Computed values

Q: What does N12 give for a neutral Ga-on-As antisite (site 1 of 4) in In4Ga3P3As4 (Cm) (42-atom cell, from the pure elements) (remark: doubtful: it includes the strain energy of another functional's geometry)?
A: The formation energy is 2.06 eV.

Task: estimate the HSE06 result for Ti5Mo (P-1) (remark: doubtful: it includes the strain energy of another functional's geometry).
Answer: formation energy -0.01 eV per atom

Q: What does r²SCAN+D3(BJ) give for a freestanding sheet of PtTa₂S₂Se₄ (C2/m) (1 ML)?
A: The mean distance to the nearest neighbour is 2.457 Å, the height between the outermost atoms is 3.511 Å, the lattice constant a is 3.345 Å and the lattice constant b is 18.79 Å.

Task: estimate the r²SCAN+rVV10 result for a Bi-on-Pb substitution (next to 1 Se and 5 Te) in Pb₄SeTe₃ (P-1) (1 out of 16).
Answer: calculated widest gap near the Fermi level 0.716 eV and calculated gap between filled and empty levels 0.000 eV

Q: What does r²SCAN+D3(BJ) give for a CdGaSbTe(11-20) slab (R3m) (t_film = 8.8 Å) (remark: doubtful: it includes the strain energy of another functional's geometry)?
A: The surface energy is 0.48 J/m².

Task: estimate the HSE06 result for a neutral vacant Sr site in Sr₂HFCl₂ (P-4m2) (24-atom supercell).
Answer: calculated widest gap near the Fermi level 2.788 eV, calculated gap between filled and empty levels 2.788 eV and net spin moment of the cell 2 μB

Q: What does PBEsol give for a Be-on-Ir substitution in rutile IrO₂ (1 out of 8)?
A: The substitution energy is -2.57 eV.

Task: estimate the HSE06 result for Ir₄Rh₄Zn₄AlIn₃ (P-43m) (remark: doubtful).
Answer: density of states within about 0.4 eV of the Fermi level 0.249 states/eV per atom